Within optB86b-vdW on r²SCAN geometries, interstitial In in Nb2N (P-31m) (remark: not checked against measurements; a lower, disordered structure isn't counted; it pushes an atom of N off its site) is found to have a heat of solution of In from bulk indium of 8.49 eV.
Within RPBE on rescaled r²SCAN geometries, B bound to the C vacancy in CZr (Fm-3m) (B next to 6 Zr, including the vacancy's formation, B taken from B2H6 with release of H2, removed C referred to the pure element) (remark: not checked against measurements) is found to have a dissolution energy neglecting zero-point vibrations of 1.21 eV and an E_sol incl. r2SCAN ZPE of 0.88 eV.
an extra Rh atom in amorphous As2Se3 (charge -1, Fermi level at mid-gap, mean over cells' lowest sites) was studied in HSE06 on r²SCAN geometries (remark: not checked against measurements; a learned potential made the glass; the guest binds to a flaw of the glass in some cells), where its E_sol (ref. free Rh atom) equals -5.32 eV.
an interstitial metal atom, Fe, in a-SiN:H with hydrogen concentration of 20 at.% (charge +2, Fermi level at mid-gap, mean over cells' lowest sites) was studied in HSE06 on r²SCAN geometries (remark: not checked against measurements; the glass is a bond-switching model; the guest binds to a flaw of the glass in some cells), where its E_sol (ref. free Fe atom) equals -1.53 eV.